{"compound": "Sn(SO4)2·2H2O", "space_group": "No. 14", "method": "DFT-HSE06", "calculated direct gap Eg^dir [eV]": 5.85, "calculated band gap with SOC [eV]": 5.77, "calculated SOC-corrected minimum direct gap [eV]": 5.85}
{"compound": "Y6Al2SiS14", "space_group": "No. 143", "method": "DFT-r2SCAN", "energy offset between the first and second valence bands [eV]": 0.00}
{"compound": "ordered Ba0.75Sr0.25", "space_group": "No. 123", "method": "DFT-r2SCAN", "unscreened intraband plasma energy [eV]": 1.94, "minimum unscreened ħω_p over polarizations [eV]": 1.80, "energy of the lowest-lying plasmon [eV]": 7.05, "−ε′/ε″ (633 nm)": 0.62, "solar absorptance of an opaque sample [%]": 46, "visible transmittance T_vis at a film thickness of 10 nm [%]": 55}
{"compound": "SrPtGaGe2", "space_group": "No. 119", "method": "DFT-r2SCAN", "Ga–Ge nearest-neighbor distance [Å]": 2.57, "Pt–Ge nearest-neighbor distance [Å]": 2.57, "Sr–Ge nearest-neighbor distance [Å]": 3.34}